Computed values

When Sr<sub>2</sub>GeO<sub>4</sub> (strontium orthogermanate) (I4/mmm, #139) is calculated with r2SCAN meta-GGA, the K<sub>0</sub> is 133 GPa. When double perovskite Sr2MgUO6 (001) is calculated with r2SCAN meta-GGA, the E<sub>surf</sub> is 1.11 J/m^2.